A complex of a lanthanum substitutional on hafnium and a vacant oxygen site (LaHf–VO) in m-hafnia (charge -2, spin 1/2, on the O site with 3 Hf at a mean 2.08 Å, about C1 symmetry, nucleus: Hf with 6 O at 2.03 to 2.31 Å, 3.24 Å from the atom with the most spin) was studied in r2SCAN on HSE06 geometries (remark: hardly checked against measurements for such a metal; the orbital term is left out, and may be large; the isotropic part lacks core polarization), where its isotropic ¹⁷⁷Hf hyperfine coupling a equals -31.4 MHz and its axial ¹⁷⁷Hf hyperfine coupling b (A∥ = a + 2b) equals -2.56 MHz.
B on Si's site in HfSiO4 (I41/amd) (charge +1, spin 1, about C2v symmetry, nucleus: Hf with 8 O at 2.11 to 2.28 Å, 3.99 Å from the atom with the most spin) was studied in DD-PBE0 on HSE06 geometries (remark: a lower, rearranged state exists; the isotropic part lacks core polarization), where its isotropic ¹⁷⁷Hf hyperfine coupling a equals -4.76 MHz and its axial ¹⁷⁷Hf hyperfine coupling b (A∥ = a + 2b) equals 0.47 MHz.